DFT results

Task: estimate the r2SCAN meta-GGA result for the neutral point defect V_Se in Li3PS2Se2 in C2 (32-atom host supercell, chemical potentials taken from the elemental phases) (remark: doubtful: it includes the strain energy of another functional's geometry).
Answer: ΔEf 1.41 eV

Q: What does DFT (PBEsol) give for the neutral point defect Si_C (site 3 of 4) in C2Si in P3m1 (biaxially strained by -1.2% in the (0001) plane ({111} in cubic notation), cell of 24 atoms, silicon-rich conditions)?
A: The ΔEf is 6.27 eV.

Q: What does MACE-MPA-0 (machine-learned potential) give for the neutral point defect V_Sb in AlSb (aluminum antimonide) in P3m1 (in-plane strain: -0.75% biaxial, plane: (0001), cell size: 36 atoms, μ_Al at the Al-rich limit)?
A: The ΔEf is 2.41 eV.

Q: What does DFT (PBEsol) give for the neutral point defect F_i in SnSi5 in I-4m2 (Si-rich case, periodic cell with 30 atoms)?
A: The ΔEf is -1.63 eV.

Q: What does SevenNet-0 (machine-learned potential) give for the neutral point defect V_Se in Rh2CuSe4 in I4_1/amd (28-atom host supercell, chemical potentials taken from the elemental phases)?
A: The ΔEf is 1.29 eV.

Task: estimate the DFT (PBE) result for the neutral point defect V_Te (next to 2 In and 4 Li) in LiInTe2 (lithium indium telluride) in P4/mmm (32-atom host supercell, chemical potentials taken from the elemental phases) (remark: doubtful: it includes the strain energy of another functional's geometry).
Answer: ΔEf 0.02 eV

Q: What does DFT-LDA give for a neutral In vacancy in InGaS2 in P-6m2 (32-atom cell, from the pure elements) (remark: doubtful: it includes the strain energy of another functional's geometry)?
A: The ΔEf is 2.90 eV.

Q: What does PBE+D3(BJ) give for a neutral Al vacancy (site 2 of 2) in InAl2As3 in P3m1 (24-atom cell, from the pure elements) (remark: doubtful: it includes the strain energy of another functional's geometry)?
A: The ΔEf is 2.40 eV.

Q: What does PBE+rVV10L give for the neutral point defect V_Ti in rock-salt titanium nitride (Ti-rich case, periodic cell with 32 atoms) (remark: doubtful: it includes the strain energy of another functional's geometry)?
A: The ΔEf is 3.46 eV.

Task: estimate the LAK result for the neutral point defect As_i in Nb4Ta2AsP5 in Cm (36-atom host supercell, chemical potentials taken from the elemental phases) (remark: doubtful: it includes the strain energy of another functional's geometry).
Answer: ΔEf 5.60 eV

Task: estimate the PBEsol+D3(BJ) result for a neutral Si vacancy in stishovite (SiO2) in P42/mnm (24-atom cell, Si-rich) (remark: doubtful: it includes the strain energy of another functional's geometry).
Answer: ΔEf 14.28 eV

Task: estimate the MACE-MPA-0 (machine-learned potential) result for the neutral point defect V_P (next to 6 Y) in TlY3P4 in Pm-3m (32-atom host supercell, chemical potentials taken from the elemental phases).
Answer: ΔEf 2.56 eV